amorphous InGaZnO4 (cooled at 3 K/ps), Ga atom (bonded to 4 O; 3.61 Å from the defect) at an O vacancy holding one H (charge +1; as H on metal; the missing O was bonded to 2 In, 1 Ga and 1 Zn; nearest metals In at 2.1 Å, Zn at 2.2 Å, Ga at 2.2 Å, In at 2.8 Å and Ga at 3.3 Å) by HSE06 on r2SCAN geometries (remark: such values missed their lab check; a learned potential made the glass; includes a lasting rearrangement of the glass) → ⁷¹Ga quadrupolar coupling constant C_Q 22.2 MHz